Computed values

monoclinic Cs2Cu4ClF11 in P21 was studied in a study of an altermagnet's splitting in HSE06 (with r2SCAN's k-mesh correction) (remark: from a coarse k-mesh), where its mean altermagnetic spin-splitting energy calculated with the HSE06 hybrid functional equals 0.011 eV.
Within a study of an altermagnet's splitting in HSE06 (with r2SCAN+U's k-mesh correction), Cr3O4 in I41/amd is found to have a mean altermagnetic spin-splitting energy calculated with the HSE06 hybrid functional of 0.031 eV.
KIrTaO6 in Imm2 was studied in a test of r2SCAN+rVV10's magnetic order (no splitting calculated), where its mean altermagnetic spin-splitting energy calculated with the HSE06 hybrid functional equals 0.000 eV.
Within a study of an altermagnet's splitting in HSE06 (with r2SCAN+U's k-mesh correction), tetragonal Ni2CrO5 in I41/amd (remark: from a coarse k-mesh) is found to have a mean altermagnetic spin-splitting energy calculated with the HSE06 hybrid functional of 0.068 eV.
monoclinic MnFeF6 in C2/c was studied in a study of an altermagnet's splitting in HSE06 (with r2SCAN's k-mesh correction) (remark: from a coarse k-mesh), where its mean altermagnetic spin-splitting energy calculated with the HSE06 hybrid functional equals 0.125 eV.
orthorhombic BaNiO2 in Cmcm was studied in a test of r2SCAN's magnetic order (no splitting calculated), where its mean altermagnetic spin-splitting energy calculated with the HSE06 hybrid functional equals 0.000 eV.
orthorhombic AgMnF3 in Pnma was studied in a study of an altermagnet's splitting in HSE06 (with r2SCAN+rVV10's k-mesh correction) (remark: from a coarse k-mesh), where its mean altermagnetic spin-splitting energy calculated with the HSE06 hybrid functional equals 0.003 eV.
Within a study of an altermagnet's splitting in HSE06 (with r2SCAN's k-mesh correction), tetragonal LiMnPdF6 in P42nm is found to have a mean altermagnetic spin-splitting energy calculated with the HSE06 hybrid functional of 0.054 eV.